DFT results

compound & symmetry & case & method & remark & electronic DOS in a window of about ±0.4 eV centered on the Fermi energy [states/eV per atom] \\
\hline
Cu$_{3}$Si$_{2}$ & #166 & neutral Va$_{\mathrm{Si}}$, 35-atom simulation cell & vdW-DF3-opt2 & - & 0.307 \\
Ba$_{2}$AlTe$_{4}$ & #11 & Br$_{\mathrm{Te}}$ (site 1 of 3), site fraction 1/16 & r2SCAN+SOC & doubtful & 0.122 \\
Ca$_{2}$Pd$_{3}$Si & #166 & neutral Ca$_{\mathrm{Pd}}$, 24-atom simulation cell & r2SCAN+SOC & - & 0.389 \\
Ba2AuZn3 & Fmmm & neutral Au vacancy, 36-atom cell & r2SCAN+SOC & - & 0.710 \\
HfZnGa6 & P4/mmm & neutral Hf vacancy, 32-atom cell & r²SCAN & - & 0.374 \\
Ba$_{2}$CuO$_{3}$ & #71 & Y$_{\mathrm{Ba}}$, 25% Y-doped & GGA-PBEsol & - & 0.255 \\
Sc2Pt8As & P4/mmm & - & r²SCAN & - & 0.393 \\
Ca$_{4}$PtBiO & #107 & N$_{\mathrm{O}}$, site fraction 1/5 & HSE06 & - & 0.266 \\
Ti$_{2}$Ni$_{3}$CuAl$_{2}$ & #156 & Ag$_{\mathrm{Ni}}$ (next to 3 Al, 1 Cu, 3 Ni and 4 Ti), site fraction 1/12 & GGA-PBEsol & - & 0.595 \\
La2Cu4ZnSi3 & C222 & Al substituting for Si (4-fold site), 1 in 9 & GGA-PBEsol & - & 0.444 \\
La$_{4}$BiTe$_{7}$ & #115 & neutral Va$_{\mathrm{La}}$ (next to 9 Te), 24-atom simulation cell & r2SCAN+SOC & - & 0.348 \\
Ti$_{4}$Nb$_{4}$Rh & #139 & Ta$_{\mathrm{Nb}}$, site fraction 1/12 & GGA-PBEsol & - & 1.330 \\
ScV$_{3}$B$_{8}$ & #191 & neutral vanadium on the scandium site, 48-atom simulation cell & optB86b-vdW & - & 0.374 \\
PdSnTe$_{4}$ & #10 & neutral Sn$_{\mathrm{i}}$, 24-atom simulation cell & GGA-PBEsol & - & 0.465 \\
TiSnPt$_{2}$Se$_{8}$ & #156 & Al$_{\mathrm{Sn}}$, site fraction 1/4 & r2SCAN+D3(BJ) & - & 0.252 \\
Ti3InN2 & P63/mmc & neutral Ti vacancy (3-fold site), 48-atom cell & r2SCAN+SOC & - & 0.474 \\